Formula	Space group	expt.	Functional	Result
triclinic C8H10CoN4O6S2	P-1	-	r2SCAN+rVV10	maximum phonon frequency 3524 cm⁻¹; highest zone-center longitudinal optical phonon frequency 3524 cm⁻¹; centroid of the phonon DOS 993 cm⁻¹; first-moment Debye temperature 1906 K; largest frequency gap in the phonon band structure 1259 cm⁻¹; zero-point vibrational energy 184.8 meV per atom
monoclinic BaCa(HPO4)2	P2_1/c	-	r2SCAN meta-GGA	maximum phonon frequency 2840 cm⁻¹; highest zone-center longitudinal optical phonon frequency 2840 cm⁻¹; centroid of the phonon DOS 614 cm⁻¹; first-moment Debye temperature 1179 K; largest frequency gap in the phonon band structure 966 cm⁻¹; zero-point vibrational energy 114.3 meV per atom
MnTeSe4	C2/m	-	r2SCAN+rVV10	maximum phonon frequency 262 cm⁻¹; centroid of the phonon DOS 136 cm⁻¹; first-moment Debye temperature 260 K; largest frequency gap in the phonon band structure 0 cm⁻¹; zero-point vibrational energy 25.2 meV per atom; specific heat capacity at constant volume cV (T = 298 K) 0.288 J g⁻¹ K⁻¹
double perovskite Ba2CaTeO6	-	-	r2SCAN meta-GGA	maximum phonon frequency 746 cm⁻¹; centroid of the phonon DOS 310 cm⁻¹; first-moment Debye temperature 596 K; largest frequency gap in the phonon band structure 129 cm⁻¹; zero-point vibrational energy 57.7 meV per atom; specific heat capacity at constant volume cV (T = 298 K) 0.372 J g⁻¹ K⁻¹
BiB2O4F	P32	-	r2SCAN meta-GGA	maximum phonon frequency 1177 cm⁻¹; highest zone-center longitudinal optical phonon frequency 1164 cm⁻¹; centroid of the phonon DOS 542 cm⁻¹; first-moment Debye temperature 1039 K; largest frequency gap in the phonon band structure 62 cm⁻¹; zero-point vibrational energy 100.8 meV per atom
hexagonal pentavanadium trisilicide	-	V5Si3 (I4/mcm): Debye temperature 345 K (film, from parallel-resistor fit to resistivity curve, Bloch-Grüneisen resistivity fit)	r2SCAN meta-GGA	maximum phonon frequency 490 cm⁻¹; centroid of the phonon DOS 286 cm⁻¹; first-moment Debye temperature 549 K; largest frequency gap in the phonon band structure 20 cm⁻¹; zero-point vibrational energy 53.2 meV per atom; specific heat capacity at constant volume cV (T = 298 K) 0.497 J g⁻¹ K⁻¹
orthorhombic KPd2F5	Pnma	-	r2SCAN meta-GGA	maximum phonon frequency 566 cm⁻¹; highest zone-center longitudinal optical phonon frequency 566 cm⁻¹; centroid of the phonon DOS 234 cm⁻¹; first-moment Debye temperature 449 K; largest frequency gap in the phonon band structure 25 cm⁻¹; zero-point vibrational energy 43.6 meV per atom
monoclinic Ag2In2GeO6	C2/m	-	r2SCAN meta-GGA	maximum phonon frequency 656 cm⁻¹; highest zone-center longitudinal optical phonon frequency 656 cm⁻¹; centroid of the phonon DOS 324 cm⁻¹; first-moment Debye temperature 621 K; largest frequency gap in the phonon band structure 8 cm⁻¹; zero-point vibrational energy 60.2 meV per atom
Hg3(BO3)2	R-3c	-	r2SCAN+rVV10	maximum phonon frequency 1360 cm⁻¹; highest zone-center longitudinal optical phonon frequency 1360 cm⁻¹; centroid of the phonon DOS 457 cm⁻¹; first-moment Debye temperature 877 K; largest frequency gap in the phonon band structure 297 cm⁻¹; zero-point vibrational energy 85.0 meV per atom
Ga2Al4O9	P-3c1	-	r2SCAN meta-GGA	maximum phonon frequency 844 cm⁻¹; highest zone-center longitudinal optical phonon frequency 844 cm⁻¹; centroid of the phonon DOS 462 cm⁻¹; first-moment Debye temperature 886 K; largest frequency gap in the phonon band structure 0 cm⁻¹; zero-point vibrational energy 85.8 meV per atom
Ca3MgO4	Cmmm	-	r2SCAN meta-GGA	maximum phonon frequency 608 cm⁻¹; highest zone-center longitudinal optical phonon frequency 608 cm⁻¹; centroid of the phonon DOS 306 cm⁻¹; first-moment Debye temperature 587 K; largest frequency gap in the phonon band structure 0 cm⁻¹; zero-point vibrational energy 56.9 meV per atom
tetragonal copper(I) tetrathiophosphate	I-42m	-	r2SCAN meta-GGA	maximum phonon frequency 491 cm⁻¹; highest zone-center longitudinal optical phonon frequency 489 cm⁻¹; centroid of the phonon DOS 228 cm⁻¹; first-moment Debye temperature 438 K; largest frequency gap in the phonon band structure 86 cm⁻¹; zero-point vibrational energy 42.5 meV per atom